Simulation summary

Q: What does DFT-r2SCAN give for an O atom (bonded to 1 In and 3 Zn; 2.92 Å from the defect) at an O vacancy holding one H (charge -1; as H on metal; the missing O was bonded to 3 In; nearest metals In at 1.9 Å, In at 1.9 Å, In at 2.0 Å, Zn at 2.9 Å and Ga at 3.5 Å) in InGaZnO$_{4}$ (amorphous, quench rate = 3 K/ps) (remark: not checked against measurements; a learned potential made the glass; metals trap two of the electrons, and in HSE06 such forms are almost never as stable as charge +1; includes a lasting rearrangement of the glass; without the cell's charged background, about 0.2 eV higher per unit of positive charge; with the core hole its sign may differ)?
A: The initial-state O 1s binding-energy shift (relative to its element's mean in the defect-free film) is -0.03 eV and the initial-state O 1s binding-energy shift (relative to the same atom without the defect) is 0.29 eV.